DFT results

Q: What does HSE06 give for orthorhombic SrBeHf2N4 (Cmcm)?
A: The computed least direct gap is 1.87 eV, the computed band gap with spin-orbit coupling is 1.54 eV and the computed least direct gap with spin-orbit coupling is 1.88 eV.

Q: What does r2SCAN shifted to the HSE06 gap give for KZn(BH4)3 (R3)?
A: The onset of direct absorption at 1 per μm is 7.59 eV, the computed onset above band gap is 0.14 eV, the onset of direct absorption at 10 per μm is 7.77 eV, the direct absorption at 589 nm is 0.00 per μm and the efficiency of an ideal solar cell 0.5 μm thick by direct absorption is 0.0 %.

Task: estimate the r2SCAN result for La3TiAs5 (P63/mcm).
Answer: bulk modulus 73 GPa

Q: What does r2SCAN give for Na4BeAlSi4O12Cl (I-4)?
A: The mean electron mass is 0.52 m_e.

Task: estimate the r2SCAN result for monoclinic Sc6CO2N3 (C2/m).
Answer: width of hyperbolic range 0.00 eV and mean interband ε2 from 800 to 2500 nm 1.1

Task: estimate the r2SCAN+rVV10 result for monoclinic C8H6O2 (P2_1/c).
Answer: computed least direct gap 2.81 eV

Q: What does r2SCAN+U+rVV10 shifted to the HSE06 gap give for triclinic C10H26Co3N4O20P4 (P-1)?
A: The onset of direct absorption at 1 per μm is 5.07 eV, the computed onset above band gap is 0.27 eV, the onset of direct absorption at 10 per μm is 6.13 eV, the direct absorption at 589 nm is 0.00 per μm and the efficiency of an ideal solar cell 0.5 μm thick by direct absorption is 0.0 %.

Q: What does r2SCAN give for cubic Sr2YRuO6 (Fm-3m)?
A: The volume is 13.9 Å³/atom.

Task: estimate the HSE06 result for orthorhombic BaVS3 (Cmc2_1).
Answer: computed least direct gap 1.96 eV

Q: What does r2SCAN+U give for orthorhombic CuNiPt2O6 (Cmmm)?
A: The electron density of states mass is 4.2 m_e, the effective density of conduction states at 300 K is 2.2e+20 per cm³, the distance to the next conduction band of its spin is 1.03 eV, the hole mass is 2.0 m_e, the hole density of states mass is 2.8 m_e and the effective density of valence states at 300 K is 1.2e+20 per cm³.

Task: estimate the r2SCAN+U result for monoclinic Mn2Ge2O7 (C2/m).
Answer: hole mass (along a) 0.59 m_e and hole mass (along b) 1.1 m_e

Q: What does r2SCAN give for tetragonal Y2Rh5Zn2Sb (P4/mbm)?
A: The mean Bader basin volume (Y) is 14.2 Å³, the mean Bader basin volume (Rh) is 19.3 Å³, the mean Bader basin volume (Zn) is 11.8 Å³ and the mean Bader basin volume (Sb) is 19.4 Å³.

Task: estimate the r2SCAN shifted to the HSE06 gap result for SiPN3 (P21).
Answer: refractive index at 589 nm (at 8° from a) 1.93, refractive index at 589 nm (along b) 1.95 and refractive index at 589 nm (nearly perpendicular to the ab plane) 2.03

Q: What does r2SCAN give for orthorhombic La6Fe2Zn (Immm)?
A: The computed band gap is 0.00 eV.

Task: estimate the r2SCAN result for hexagonal LaAuSi (P6_3/mmc).
Answer: colour CIELAB (L*) 68, colour CIELAB (a*) 4, colour CIELAB (b*) 0.00 and colour CIELAB (C*) 4

Q: What does r2SCAN give for the 237Np Mössbauer spectrum of monoclinic Ag2ScNpO6 (P2_1/c)?
A: The isomer shift against NpAl2 (Np) is -79 mm/s.